First-principles data

RuS₄Ta in Pmn2₁
functional: r²SCAN+rVV10
modulus of the Ru atomic spin moment with SO coupling: 0.57 μB

EuFI in P4/nmm
functional: r²SCAN+rVV10
modulus of the Eu atomic spin moment with SO coupling: 6.74 μB
total spin moment (SOC included): 6.98 μB per formula unit

Ag₂Br₈IrNa in P1̄
functional: r²SCAN+rVV10
modulus of the Ag atomic spin moment with SO coupling: 0.16 μB

CrPtTe₄ in P2/m
functional: r²SCAN+rVV10
modulus of the Cr atomic spin moment with SO coupling: 3.06 μB

CoSe₆Ta₂ in P1̄
functional: r²SCAN+rVV10
modulus of the Co atomic spin moment with SO coupling: 1.18 μB
total spin moment (SOC included): 0.79 μB per formula unit

Ag₃Br₈Pu in R3̄m
functional: r²SCAN+rVV10
modulus of the Pu atomic spin moment with SO coupling: 3.88 μB
modulus of the Br atomic spin moment with SO coupling: 0.09 μB
total spin moment (SOC included): 2.89 μB per formula unit

CoInIrZr in F4̄3m
functional: r²SCAN
modulus of the Co atomic spin moment with SO coupling: 1.61 μB

CoNbPtRu in Pmmm
functional: r²SCAN
modulus of the Co atomic spin moment with SO coupling: 1.63 μB

Hf₂NbSe₆ in C2/m
functional: r²SCAN+rVV10
modulus of the Nb atomic spin moment with SO coupling: 0.31 μB